formula, system, theory, remark, ²H QCC (C_Q) [MHz], asymmetry ηQ of the quadrupole coupling tensor
amorphous InGaZnO4 of low density (4.75 g/cm³), "H atom (of a hydroxyl; nearest O at 0.969 and 2.69 Å; its O has Ga at 1.96 Å (which has 4 O), In at 2.23 Å (5 O), Zn at 2.25 Å (4 O)) at interstitial H (charge -1; as a hydroxyl; nearest metals Ga at 2.4 Å, Zn at 2.6 Å, In at 2.6 Å, Ga at 3.0 Å and Ga at 3.1 Å)", HSE06 on r2SCAN geometries, "such values missed their lab check, which had only other elements; a learned potential made the glass; metals trap two of the electrons, and in HSE06 such forms are almost never as stable as charge +1; includes a lasting rearrangement of the glass", 0.294, 0.07